Calculated properties

Q: What does r2SCAN+rVV10 give for C4H5CdClN2O3 (P21/c)?
A: The me* at 23° from a is 8.3 m₀, the electron effective mass along the b axis is 12 m₀ and the effective mass of electrons at an angle of 23° to the normal of the ab plane is 22 m₀.